Calculated properties

Crystal; Symmetry; Theory; Excess enthalpy over a mechanical mixture of P-4m2 In2PAs and P-4m2 Al2PAs [meV per atom]
orthorhombic Al3InP2As2; Fmm2, #42; PET-OMAD-S+D3(BJ) (machine-learned potential); 1.903